Simulation summary

- Ag3CuSb3Se8 in R-3m: r2SCAN meta-GGA mean Bader basin volume (Ag) 19.0 Å³, mean Bader basin volume (Cu) 12.3 Å³, mean Bader basin volume (Sb) 21.5 Å³, mean Bader basin volume (Se) 27.5 Å³
- CoMnSc₂O₆ (cobalt manganese scandium oxide) in P2₁/c, monoclinic: r2SCAN+U formation energy -2.8 eV/atom